{"compound": "hexagonal gallium nitride", "system": "vacant N site paired with Ga-site Mn, charge state +1, S = 2, approximately Cs symmetry", "method": "r2SCAN on HSE06 geometries", "total gallium spin population [electrons]": 0.18, "total manganese spin population [electrons]": 3.75, "total nitrogen spin population [electrons]": 0.08}
{"compound": "beta-gallium oxide", "system": "O-site S paired with Ga-site Li, q = -1, S = 1/2, Ga site (4 O neighbors, d_avg = 1.84 Å) and O site (3 Ga neighbors, d_avg = 1.91 Å), near-Cs symmetry", "method": "DD-PBE0 on HSE06 geometries", "remark": "this charge is never the stable one", "total gallium spin population [electrons]": 0.00, "total lithium spin population [electrons]": 0.01, "total oxygen spin population [electrons]": 0.24, "total sulfur spin population [electrons]": 0.75}
{"compound": "HfZrO4", "space_group": "Pc", "system": "Ga on Hf's site next to a vacancy of O, polar orthorhombic phase, Hf and Zr in alternate (001) planes, charge +2, spin 1/2, on the O site with 2 Hf and 1 Zr at a mean 2.11 Å, about C1 symmetry", "method": "HSE06", "total gallium spin population [electrons]": -0.01, "total hafnium spin population [electrons]": -0.01, "total oxygen spin population [electrons]": 1.03, "total zirconium spin population [electrons]": -0.02}
{"compound": "B1 magnesium oxide", "system": "Mg-site Ti paired with Mg-site Ga, charge -1, spin 1, approx. C2v", "method": "PBEsol on HSE06 geometries", "total gallium spin population [electrons]": 0.00, "total magnesium spin population [electrons]": 0.12, "total oxygen spin population [electrons]": 0.28, "total titanium spin population [electrons]": 1.60}
{"compound": "IGZO", "space_group": "P2/m", "system": "vacant In site paired with In-site W, row-ordered Ga/Zn, charge state -1, S = 1/2, at the In site (6 O, average distance 2.19 Å) and the In site (6 O, average distance 2.19 Å), approximately C1 symmetry", "method": "r2SCAN on HSE06 geometries", "remark": "sensitive to the k-mesh", "total gallium spin population [electrons]": 0.01, "total indium spin population [electrons]": 0.05, "total oxygen spin population [electrons]": 0.20, "total tungsten spin population [electrons]": 0.74, "total zinc spin population [electrons]": 0.00}